DFT results

Formula; Space group; System; Theory; Remark; Result; experiment
Mn6C; P-31m; -; HSEsol; -; bulk elastic modulus 362 GPa; -
Mo₃CAs; Cmcm, orthorhombic; +1% isotropic strain within the (001) plane; MACE-MPA-0 (machine-learned potential); -; "strain energy 2.266 meV per atom; mean in-plane stress (negative in compression) 2.603 GPa"; -
Hf2MoSiC4; P3m1; P3m1 order with 40% unlike pairs; r2SCAN; -; "cell length a 3.344 angstrom; lattice parameter c 11.27 angstrom; volumetric mass density 8.049 g/cm3; mean nearest-neighbor separation 2.003 angstrom"; -
sodium hexafluoroiridate(IV) (Na₂IrF₆); P-31m, trigonal; -; r2SCAN; -; "cell length a 5.444 angstrom; lattice parameter c 4.627 angstrom; volumetric mass density 4.925 g/cm3; mean nearest-neighbor separation 2.021 angstrom; d_min(Ir–first shell) 1.948 angstrom; first-shell Ir bond distance (max.) 1.948 angstrom"; -
lithium niobium oxide (Li₃NbO₈); I-42m, tetragonal; -; MACE-MPA-0 (machine-learned potential); -; lowest zone-centre optic mode frequency (negative when imaginary) -26.44 cm⁻¹; -
strontium hafnium platinum oxide (Sr₂HfPtO₆); C2/m, monoclinic; -; r2SCAN; doubtful; hole eff. mass (directional harmonic avg.) 2.896 mₑ; -
Ti4Nb4Mo4CoCu3; P-43m; -; HISS; -; calculated electronic band gap 0.0 eV; -
Sc-Ni-Zn compound Sc₃NiZn₂; P-3m1, trigonal; under 6 GPa; vdW-DF2; -; cell volume per atom 17 Å^3/atom; -
YSb₂O₄Cl; P4/mmm, tetragonal; -; HSE06; -; "calculated minimum direct energy gap 2.450 eV; hole eff. mass (directional harmonic avg.) 0.731 mₑ"; -
ordered In₀.₅Al₀.₅Te; Cm, monoclinic; -; LAK; doubtful: it includes the strain energy of another functional's geometry; heat of formation -0.4 eV per atom; -
alpha-cristobalite GeO2; P41212; -2% uniaxial strain along [100]; HSE06; -; calculated electronic band gap 5.6 eV; unstrained GeO2 (amorphous): optical gap = 5.63 eV
RuMo3; P21/m; -; LDA; -; density of states within about 0.2 eV of the Fermi energy 0.967 states/eV per atom; -
Mo3Rh; Pm-3n; -; PBEsol; -; lowest zone-centre optic mode frequency (negative when imaginary) 102.9 cm⁻¹; -
C₂N₂Se; Cmce, orthorhombic; -; optB86b-vdW; -; calculated electronic band gap 3.6 eV; -
Ti-Mn-Fe-Mo compound Ti₁₀Mn₈FeMo; I4/mmm, tetragonal; -; PBEsol; -; lowest zone-centre optic mode frequency (negative when imaginary) 55.97 cm⁻¹; -
magnesium hafnium nitride (MgHfN₂); P3m1, trigonal; -; PBEsol; -; cell volume per atom 12 Å^3/atom; -
magnesium mercury cadmium selenide (MgHgCdSe₃); P3m1, trigonal; at the lattice parameters of MgHgCdS₃; PBEsol; -; hole eff. mass (directional harmonic avg.) 0.193 mₑ; -
TaW4ZrN6; P-6m2; on the lattice of TaW4MoN6; r2SCAN; -; calculated electronic band gap 0.0 eV; -
Zr-Nb-Ru-Co compound ZrNbRu₂Co₂; Imm2, orthorhombic; -; PET-OMat-S (machine-learned potential); -; heat of formation -0.2 eV per atom; -
Mg7Tl; P-6m2; -; PBEsol+D3; doubtful: it includes the strain energy of another functional's geometry; heat of formation -0.1 eV per atom; -
C₄H₄TlI₃N₂; P-1, triclinic; -; HSE06+D3(BJ); -; calculated electronic band gap 2.8 eV; -
MnNi5; P-62m; -; PBEsol; without LO-TO splitting; top zone-centre optical mode 301 cm⁻¹; -
sodium copper phosphide (Na₄CuP₂); R-3m, rhombohedral; -; HSE06; doubtful: it includes the strain energy of another functional's geometry; heat of formation -0.3 eV per atom; -
Mn-Fe-Al compound MnFe₂Al₄; R-3m, rhombohedral; -; LDA; "not the ground state; doubtful: it includes the strain energy of another functional's geometry"; heat of formation -0.3 eV per atom; -